Simulation summary

At the r2SCAN+D3(BJ) level, ZrSn2S2Te2Se2 (C2/m) shows a DOS near E_F (about ±0.2 eV) of 0.235 states/eV per atom.

According to r²SCAN, tetragonal Fe2NiZnN (P4/mmm) has a net spin moment of 1.02 μ_B/atom.

At the SevenNet-0+D3(BJ) (machine-learned potential) level, In5AsSb4 (I-4) (remark: without LO-TO splitting) shows an ω_max(Γ) of 191 cm⁻¹.

According to MACE-MPA-0 (machine-learned potential), MgSn (Pm-3m) has a formation energy per atom of -0.09 eV/atom.

At the r2SCAN+D3(BJ) level, trigonal In2H2FBr3 (P3m1) shows a volume per atom of 18.3 Å³ per atom.

At the PET-OMat-S (machine-learned potential) level, tetragonal CeSi2 (I4_1/amd) shows a volume per atom of 19.7 Å³ per atom.

According to SevenNet-0 (machine-learned potential), tetragonal Tl2SnH5F (I4mm) (remark: doubtful: it relaxed to a cell whose proportions differ from the given one's by over 8%) has a formation energy per atom of -0.09 eV/atom.

According to r²SCAN, orthorhombic IrGa2O6 (Pnnm) (-1% uniaxial strain parallel to [100]) has a distance from Ir to its farthest first-shell neighbor of 1.957 Å and a mean transverse strain ε_trans of 0.208 %.